Al11Ga9Zn4 (Cmmm, #65) was studied in DFT-r2SCAN, where its reflectance at a wavelength of 450 nm equals 90 %, its reflectance at a wavelength of 550 nm equals 89 %, its reflectance at a wavelength of 633 nm equals 85 % and its reflectance at a wavelength of 650 nm equals 85 %.
Within DFT-r2SCAN, IrSiTb (Pnma, #62) is found to have a reflectance at a wavelength of 450 nm of 41 %, a reflectance at a wavelength of 550 nm of 41 %, a reflectance at a wavelength of 633 nm of 42 % and a reflectance at a wavelength of 650 nm of 43 %.
BaGeOSr2 (P4/mmm, #123) was studied in r²SCAN+rVV10, where its reflectance at a wavelength of 450 nm equals 37 %, its reflectance at a wavelength of 550 nm equals 37 %, its reflectance at a wavelength of 633 nm equals 36 % and its reflectance at a wavelength of 650 nm equals 36 %.
Au3N2Sc7 (Cmmm, #65) was studied in DFT-r2SCAN, where its reflectance at a wavelength of 450 nm equals 39 %, its reflectance at a wavelength of 550 nm equals 45 %, its reflectance at a wavelength of 633 nm equals 41 % and its reflectance at a wavelength of 650 nm equals 41 %.
Within DFT-r2SCAN, Hf6RuZn (I4/mmm, #139) is found to have a reflectance at a wavelength of 450 nm of 52 %, a reflectance at a wavelength of 550 nm of 56 %, a reflectance at a wavelength of 633 nm of 58 % and a reflectance at a wavelength of 650 nm of 57 %.
Within DFT-r2SCAN, Ga2LaRh2 (P4/nmm, #129) is found to have a reflectance at a wavelength of 450 nm of 54 %, a reflectance at a wavelength of 550 nm of 57 %, a reflectance at a wavelength of 633 nm of 52 % and a reflectance at a wavelength of 650 nm of 52 %.
Within DFT-r2SCAN, Fe2Pt (Immm, #71) is found to have a reflectance at a wavelength of 450 nm of 56 %, a reflectance at a wavelength of 550 nm of 59 %, a reflectance at a wavelength of 633 nm of 61 % and a reflectance at a wavelength of 650 nm of 61 %.
Within DFT-r2SCAN, PPd8 (I4/mmm, #139) is found to have a reflectance at a wavelength of 450 nm of 63 %, a reflectance at a wavelength of 550 nm of 68 %, a reflectance at a wavelength of 633 nm of 71 % and a reflectance at a wavelength of 650 nm of 71 %.
GePd5Sc6 (P2/m, #10) was studied in DFT-r2SCAN, where its reflectance at a wavelength of 450 nm equals 26 %, its reflectance at a wavelength of 550 nm equals 36 %, its reflectance at a wavelength of 633 nm equals 53 % and its reflectance at a wavelength of 650 nm equals 55 %.
AlPtTi2 (Immm, #71) was studied in DFT-r2SCAN, where its reflectance at a wavelength of 450 nm equals 51 %, its reflectance at a wavelength of 550 nm equals 52 %, its reflectance at a wavelength of 633 nm equals 50 % and its reflectance at a wavelength of 650 nm equals 50 %.
Cr3Mo2V (Cmmm, #65) was studied in DFT-r2SCAN, where its reflectance at a wavelength of 450 nm equals 59 %, its reflectance at a wavelength of 550 nm equals 60 %, its reflectance at a wavelength of 633 nm equals 60 % and its reflectance at a wavelength of 650 nm equals 60 %.
Ga4MnRh5 (P4/mmm, #123) was studied in DFT-r2SCAN, where its reflectance at a wavelength of 450 nm equals 47 %, its reflectance at a wavelength of 550 nm equals 50 %, its reflectance at a wavelength of 633 nm equals 50 % and its reflectance at a wavelength of 650 nm equals 50 %.
NbSe5 (Cmcm, #63) was studied in r²SCAN+rVV10, where its reflectance at a wavelength of 450 nm equals 30 %, its reflectance at a wavelength of 550 nm equals 37 %, its reflectance at a wavelength of 633 nm equals 42 % and its reflectance at a wavelength of 650 nm equals 44 %.
B4GdMn (Pbam, #55) was studied in DFT-r2SCAN, where its reflectance at a wavelength of 450 nm equals 43 %, its reflectance at a wavelength of 550 nm equals 44 %, its reflectance at a wavelength of 633 nm equals 46 % and its reflectance at a wavelength of 650 nm equals 46 %.
Within DFT-r2SCAN, Cu3Ga8La3 (Immm, #71) is found to have a reflectance at a wavelength of 450 nm of 60 %, a reflectance at a wavelength of 550 nm of 61 %, a reflectance at a wavelength of 633 nm of 61 % and a reflectance at a wavelength of 650 nm of 61 %.
Within DFT-r2SCAN, CuGa2Sr2Zn (Ibam, #72) is found to have a reflectance at a wavelength of 450 nm of 59 %, a reflectance at a wavelength of 550 nm of 60 %, a reflectance at a wavelength of 633 nm of 61 % and a reflectance at a wavelength of 650 nm of 61 %.
Mg2Au2Al3 (C2/m) was studied in DFT-r2SCAN, where its reflectance at a wavelength of 450 nm equals 64 %, its reflectance at a wavelength of 550 nm equals 61 %, its reflectance at a wavelength of 633 nm equals 65 % and its reflectance at a wavelength of 650 nm equals 65 %.
AuSb2Sr2 (C2/m, #12) was studied in r²SCAN+rVV10, where its reflectance at a wavelength of 450 nm equals 41 %, its reflectance at a wavelength of 550 nm equals 45 %, its reflectance at a wavelength of 633 nm equals 41 % and its reflectance at a wavelength of 650 nm equals 41 %.
Within DFT-r2SCAN, AgSn4Sr2Zn3 (P-4m2, #115) is found to have a reflectance at a wavelength of 450 nm of 56 %, a reflectance at a wavelength of 550 nm of 51 %, a reflectance at a wavelength of 633 nm of 51 % and a reflectance at a wavelength of 650 nm of 50 %.
Within DFT-r2SCAN, AuBaSi3Y (Fmmm, #69) is found to have a reflectance at a wavelength of 450 nm of 44 %, a reflectance at a wavelength of 550 nm of 47 %, a reflectance at a wavelength of 633 nm of 47 % and a reflectance at a wavelength of 650 nm of 46 %.
MoNb4Sb4 (I4/m, #87) was studied in DFT-r2SCAN, where its reflectance at a wavelength of 450 nm equals 47 %, its reflectance at a wavelength of 550 nm equals 49 %, its reflectance at a wavelength of 633 nm equals 51 % and its reflectance at a wavelength of 650 nm equals 52 %.
Within DFT-r2SCAN, TaPd6Cu (P4/mmm) is found to have a reflectance at a wavelength of 450 nm of 64 %, a reflectance at a wavelength of 550 nm of 63 %, a reflectance at a wavelength of 633 nm of 60 % and a reflectance at a wavelength of 650 nm of 61 %.
Ge2Os2Th (I4/mmm, #139) was studied in DFT-r2SCAN, where its reflectance at a wavelength of 450 nm equals 43 %, its reflectance at a wavelength of 550 nm equals 41 %, its reflectance at a wavelength of 633 nm equals 37 % and its reflectance at a wavelength of 650 nm equals 37 %.
Within DFT-r2SCAN, IrLa2 (Pnma, #62) is found to have a reflectance at a wavelength of 450 nm of 47 %, a reflectance at a wavelength of 550 nm of 43 %, a reflectance at a wavelength of 633 nm of 43 % and a reflectance at a wavelength of 650 nm of 44 %.
Within DFT-r2SCAN, P3SSc4 (Pm-3m, #221) is found to have a reflectance at a wavelength of 450 nm of 36 %, a reflectance at a wavelength of 550 nm of 34 %, a reflectance at a wavelength of 633 nm of 33 % and a reflectance at a wavelength of 650 nm of 33 %.
Within r²SCAN+rVV10, AlBaCuSr (R3m, #160) is found to have a reflectance at a wavelength of 450 nm of 58 %, a reflectance at a wavelength of 550 nm of 65 %, a reflectance at a wavelength of 633 nm of 67 % and a reflectance at a wavelength of 650 nm of 67 %.
Within DFT-r2SCAN, AlSc2 (I4/mmm, #139) is found to have a reflectance at a wavelength of 450 nm of 44 %, a reflectance at a wavelength of 550 nm of 48 %, a reflectance at a wavelength of 633 nm of 62 % and a reflectance at a wavelength of 650 nm of 63 %.
Hf3ZnAl3 (C2/m) was studied in DFT-r2SCAN, where its reflectance at a wavelength of 450 nm equals 47 %, its reflectance at a wavelength of 550 nm equals 49 %, its reflectance at a wavelength of 633 nm equals 51 % and its reflectance at a wavelength of 650 nm equals 52 %.
AsCuO6Te (P-31c, #163) was studied in r²SCAN+U, where its reflectance at a wavelength of 450 nm equals 13 %, its reflectance at a wavelength of 550 nm equals 13 %, its reflectance at a wavelength of 633 nm equals 16 % and its reflectance at a wavelength of 650 nm equals 16 %.
Within DFT-r2SCAN, Au2CuGaZn (P2_1/m, #11) is found to have a reflectance at a wavelength of 450 nm of 67 %, a reflectance at a wavelength of 550 nm of 70 %, a reflectance at a wavelength of 633 nm of 73 % and a reflectance at a wavelength of 650 nm of 74 %.
Within DFT-r2SCAN, SbZn6 (P4/mmm, #123) is found to have a reflectance at a wavelength of 450 nm of 66 %, a reflectance at a wavelength of 550 nm of 70 %, a reflectance at a wavelength of 633 nm of 77 % and a reflectance at a wavelength of 650 nm of 77 %.
InRhTiZn (F-43m, #216) was studied in DFT-r2SCAN, where its reflectance at a wavelength of 450 nm equals 43 %, its reflectance at a wavelength of 550 nm equals 46 %, its reflectance at a wavelength of 633 nm equals 53 % and its reflectance at a wavelength of 650 nm equals 54 %.